Calculated properties

## Cu2ZrO3 (space group P21/m)
DD-RSH-CAM results
theoretical Eg (direct): 3.676 eV

## rhombohedral Bi1 Ca2 O6 Sb1 (space group R3̄)
MACE-MPA-0 (machine-learned potential) results
elastic tensor component C44: 55.50 GPa
ν_VRH: 0.294
longitudinal wave speed cL in a polycrystal: 5.812 km s⁻¹
polycrystalline transverse sound velocity: 3.139 km s⁻¹
Debye characteristic temperature from elastic data: 427.7 K

## monoclinic ordered AlGeTe₀.₇₅S₀.₂₅ (space group Pm)
r2SCAN+D3(BJ) results
mh* (harmonic average over directions): 0.415 m_e

## monoclinic AuF₃ (gold trifluoride) (space group C2/m), in the unit cell of CuF₃
r2SCAN+D3(BJ) results
remark: doubtful: a missing or small moment may come from starting with too little spin, or none
optical constant n at 193 nm: 1.034
k at 193 nm: 0.805

## rhombohedral Al1 Pd1 Sn1 (space group R3m)
LDA results
remark: doubtful: it includes the strain energy of another functional's geometry
ΔEf: -0.28 eV/atom

## tetragonal ZnTiO₃ (zinc metatitanate) (space group I4/mcm)
HSE06 results
electron effective mass m*: 0.33 m_e

## monoclinic Cr1 Mn1 V8 (space group C2/m)
r2SCAN results
mean atomic volume: 12.7 Å^3/atom

## rhombohedral Be1 Cd4 S5 (space group R3m)
PET-MAD-S 1.6 (machine-learned potential) results
ΔEf: -0.82 eV/atom

## orthorhombic In1 Lu1 S3 (space group Cmc2₁), in the unit cell of ScInS₃
optB88-vdW results
theoretical Eg (direct): 1.839 eV

## trigonal ordered Sn₀.₅Ge₀.₅C₂ (space group P3̄m1)
HSE12 results
electronic DOS in a window of about ±0.4 eV centered on the Fermi energy: 0.103 states/eV per atom

## orthorhombic Co5 Ge3 (space group Cmmm), (010) biaxial strain, ε = +1.2%
GAM results
theoretical bandgap: 0.00 eV

## KPbTa2O6 (space group Fm-3m)
vdW-DF3-opt1 results
theoretical bandgap: 0.00 eV